DFT results

[r2SCAN+rVV10] Y-doped polar orthorhombic HfO2 (Pca2₁) with Y on 6.25% of cation sites and charge-compensating vacancies on 1.56% of O sites, (001) growth plane, +3% biaxial strain, disorder represented by a single quasi-random Hf30Y2O63 supercell: average length of bonds to Hf = 2.139 Å
[r2SCAN+rVV10] tetragonal Hf0.5Zr0.5O2 (P42/nmc), +1% biaxial strain relative to the polar phase's (011) plane, lowest-energy orientation for this phase, one Hf16Zr16O64 SQS cell: average length of bonds to Hf = 2.122 Å, average length of bonds to Zr = 2.142 Å, average length of bonds to O = 2.132 Å